Calculations on an O atom (bonded to 2 In and 2 Ga at 2.00 to 2.39 Å) in amorphous ternary oxide containing indium and gallium in a mole ratio of 1 to 2 (quenched sample no. 4, free of defects) with HSE06 on r2SCAN geometries (remark: such values missed their lab check; a learned potential made the glass) yield an oxygen-17 quadrupolar coupling C_Q of -2.23 MHz.
Calculations on an O atom (bonded to 1 In and 2 Ga; to 1 In, 2 Ga and 1 Zn without the defect; 2.90 Å from the defect) at an O vacancy holding two H (charge 0; as two H on metals; the missing O was bonded to 2 Ga and 1 Zn; nearest metals Ga at 1.8 Å, Ga at 2.4 Å, Zn at 2.6 Å, Ga at 3.0 Å and Ga at 3.6 Å) in amorphous In-Ga-Zn oxide (In:Ga:Zn = 1:4:1) with DFT (r2SCAN) (remark: such values missed their lab check; a learned potential made the glass; includes a lasting rearrangement of the glass) yield an oxygen-17 quadrupolar coupling C_Q of -4.36 MHz and a quadrupolar asymmetry parameter η_Q of 0.84.
With DFT (r2SCAN), we obtain for an O atom (bonded to 3 Ga; 3.22 Å from the defect) at an O vacancy (charge +2; the missing O was bonded to 2 In and 1 Ga; nearest metals In at 2.1 Å, In at 2.7 Å, Ga at 3.0 Å, Ga at 3.0 Å and Ga at 3.2 Å) in amorphous In-Ga oxide (In:Ga = 1:1) (remark: such values missed their lab check; a learned potential made the glass; includes a lasting rearrangement of the glass) an oxygen-17 quadrupolar coupling C_Q of 6.23 MHz and a quadrupolar asymmetry parameter η_Q of 0.38.
With LAK on r2SCAN geometries, we obtain for an O atom (bonded to 2 Ga and 1 Zn; 2.90 Å from the defect) at interstitial H (charge -1; as a hydroxyl; nearest metals Ga at 2.5 Å, Ga at 2.6 Å, Zn at 2.6 Å, Zn at 2.9 Å and Zn at 3.4 Å) in amorphous ternary oxide containing gallium and zinc in a mole ratio of 1 to 1 (remark: such values missed their lab check; a learned potential made the glass; metals trap two of the electrons; includes a lasting rearrangement of the glass) an oxygen-17 quadrupolar coupling C_Q of 4.12 MHz.
With HSE06 on r2SCAN geometries, we obtain for an O atom (bonded to 1 Ga and 3 Zn; 3.17 Å from the defect) at interstitial H (charge -1; as a hydroxyl; nearest metals Zn at 2.3 Å, Ga at 2.5 Å, Ga at 3.1 Å, Zn at 3.4 Å and Ga at 3.4 Å) in amorphous ternary oxide containing gallium and zinc in a mole ratio of 2 to 1 (remark: such values missed their lab check; a learned potential made the glass; metals trap two of the electrons) an oxygen-17 quadrupolar coupling C_Q of 2.66 MHz.
With LAK on r2SCAN geometries, we obtain for an O atom (bonded to 2 In and 2 Zn; 3.87 Å from the defect) at an O vacancy holding one H (charge -1; as H on metal; the missing O was bonded to 1 Ga and 2 Zn; nearest metals Zn at 1.6 Å, Ga at 1.6 Å, Zn at 2.6 Å, Zn at 2.7 Å and Zn at 3.4 Å) in amorphous phase of In-Ga-Zn-O with 2:1:1 cation stoichiometry (remark: such values missed their lab check; a learned potential made the glass; it may ionize in a larger cell; metals trap two of the electrons, and in HSE06 such forms are almost never as stable as charge +1) an oxygen-17 quadrupolar coupling C_Q of 1.95 MHz.
With DFT (r2SCAN), we obtain for an O atom (bonded to 4 Zn; 2.93 Å from the defect) at an O vacancy holding one H (charge +1; as H on metal; the missing O was bonded to 4 Zn; nearest metals Zn at 1.6 Å, Zn at 2.0 Å, Zn at 2.1 Å, Zn at 2.9 Å and Zn at 3.5 Å) in amorphous ternary oxide containing gallium and zinc in a mole ratio of 1 to 5 (remark: such values missed their lab check; a learned potential made the glass) an oxygen-17 quadrupolar coupling C_Q of 1.55 MHz and a quadrupolar asymmetry parameter η_Q of 0.57.
Calculations on an O atom (bonded to 4 Ga; to 3 Ga without the defect; 3.64 Å from the defect) at an O vacancy holding one H (charge -1; as H on metal; the missing O was bonded to 3 Ga; nearest metals Ga at 1.9 Å, Ga at 2.1 Å, Ga at 2.2 Å, Ga at 3.2 Å and Ga at 3.3 Å) in amorphous ternary oxide containing indium and gallium in a mole ratio of 1 to 5 with DFT (r2SCAN) (remark: such values missed their lab check; a learned potential made the glass; metals trap two of the electrons, and in HSE06 such forms are almost never as stable as charge +1; the sign means little, as η is near 1) yield an oxygen-17 quadrupolar coupling C_Q of -1.76 MHz and a quadrupolar asymmetry parameter η_Q of 0.91.
With LAK on r2SCAN geometries, we obtain for an O atom (bonded to 1 In, 1 Ga and 1 Zn; 3.42 Å from the defect) at an O vacancy holding one H (charge -1; as H on metal; the missing O was bonded to 2 Ga and 1 Zn; nearest metals Ga at 1.5 Å, Ga at 1.7 Å, Zn at 2.3 Å, Ga at 3.2 Å and Ga at 3.3 Å) in amorphous phase of In-Ga-Zn-O with 1:3:2 cation stoichiometry (remark: such values missed their lab check; a learned potential made the glass; metals trap two of the electrons, and in HSE06 such forms are almost never as stable as charge +1; the sign means little, as η is near 1) an oxygen-17 quadrupolar coupling C_Q of 4.40 MHz.
Calculations on an O atom (bonded to 2 In and 2 Zn; 3.92 Å from the defect) at interstitial H (charge +1; as a hydroxyl; nearest metals Zn at 2.4 Å, Zn at 2.5 Å, Zn at 2.5 Å, Zn at 2.7 Å and In at 3.2 Å) in amorphous phase of In-Ga-Zn-O with 1:1:4 cation stoichiometry with LAK on r2SCAN geometries (remark: such values missed their lab check; a learned potential made the glass) yield an oxygen-17 quadrupolar coupling C_Q of -1.30 MHz.
With HSE06 on r2SCAN geometries, we obtain for an O atom (bonded to 2 In, 1 Ga and 1 Zn; 3.44 Å from the defect) at an O vacancy with one H 3.4 Å away (charge -1; as H on metal; the missing O was bonded to 3 In and 1 Ga; the metals nearest to the vacant site are Ga at 1.5 Å, Zn at 1.9 Å, Ga at 2.2 Å, Zn at 3.2 Å and Ga at 3.3 Å) in glassy InGaZnO4 (remark: such values missed their lab check; a learned potential made the glass; metals trap two of the electrons, and in HSE06 such forms are almost never as stable as charge +1) an oxygen-17 quadrupolar coupling C_Q of 2.12 MHz.
Calculations on an O atom (bonded to 2 In and 2 Zn at 1.93 to 2.20 Å) (the higher in coupling of 2 such) in amorphous ternary oxide containing indium and zinc in a mole ratio of 1 to 1 (quenched sample no. 7, free of defects) with HSE06 on r2SCAN geometries (remark: such values missed their lab check; a learned potential made the glass) yield an oxygen-17 quadrupolar coupling C_Q of 1.40 MHz.
Calculations on an O atom (bonded to 2 In and 2 Zn; 3.25 Å from the defect) at interstitial H (charge -1; as H on metal; nearest metals Zn at 1.6 Å, Zn at 1.7 Å, In at 3.0 Å, Zn at 3.0 Å and In at 3.1 Å) in amorphous ternary oxide containing indium and zinc in a mole ratio of 1 to 3 with LAK on r2SCAN geometries (remark: such values missed their lab check; a learned potential made the glass; the structure isn't a minimum in HSE06; usually not the lowest form at this charge) yield an oxygen-17 quadrupolar coupling C_Q of 3.66 MHz.
Calculations on an O atom (bonded to 1 In, 1 Ga and 2 Zn; 2.99 Å from the defect) at an O vacancy with one H 3.6 Å away (charge -1; as H on metal; the missing O was bonded to 2 In and 1 Zn; the metals nearest to the vacant site are In at 1.6 Å, In at 2.1 Å, In at 2.2 Å, Zn at 2.6 Å and Zn at 3.1 Å) in amorphous phase of In-Ga-Zn-O with 3:1:1 cation stoichiometry with DFT (r2SCAN) (remark: such values missed their lab check; a learned potential made the glass; it may ionize in a larger cell; metals trap two of the electrons, and in HSE06 such forms are almost never as stable as charge +1) yield an oxygen-17 quadrupolar coupling C_Q of 1.62 MHz and a quadrupolar asymmetry parameter η_Q of 0.38.
Calculations on an O atom (bonded to 1 Ga and 3 Zn at 1.83 to 2.11 Å) in amorphous ternary oxide containing gallium and zinc in a mole ratio of 1 to 2 (quenched sample no. 3, free of defects) with HSE06 on r2SCAN geometries (remark: such values missed their lab check; a learned potential made the glass) yield an oxygen-17 quadrupolar coupling C_Q of -2.78 MHz.
Calculations on an O atom (neighbours Ga at 1.77 Å (which has 3 O), Zn at 1.98 Å (4 O), In at 2.10 Å (5 O); 3.03 Å from the defect) at an O vacancy (charge 0; the missing O was bonded to 1 In and 2 Ga; nearest metals Ga at 1.6 Å, In at 1.9 Å, Ga at 2.4 Å, Zn at 2.8 Å and In at 3.6 Å) in amorphous phase of In-Ga-Zn-O with 1:2:1 cation stoichiometry with LAK on r2SCAN geometries (remark: such values missed their lab check; a learned potential made the glass) yield an oxygen-17 quadrupolar coupling C_Q of 5.49 MHz and a quadrupolar asymmetry parameter η_Q of 0.53.